{"formula": "H interstitial near the o-HfO2(100)/a-SiO2 interface", "case": "0.8 Å deep in the amorphous SiO2 measured from interface #2, number of bonds: 1 to O for charge +1 e, 2 to Hf for charge -1 e", "xc": "HSE06", "remark": "one site in one model; one charge is only metastable; the H stays a proton, with its electrons on the stack's own atoms; this method missed its lab check", "vertical level above valence band of orthorhombic HfO2 (charge 0 to +1) [eV]": 4.47, "structural relaxation energy after vertical charging, q = 0 to q = +1 [eV]": 1.83, "mass-weighted displacement ΔQ between charge states +1 and 0 [amu^½ Å]": 4.0}